Computed values

When a freestanding sheet of Mo2SeSTe2 is calculated with rSCAN (remark: doubtful: it includes the strain energy of another functional's geometry), the E_mix (reference: MoSTe and MoSeTe sheets of the same type) is -2.860 meV per atom.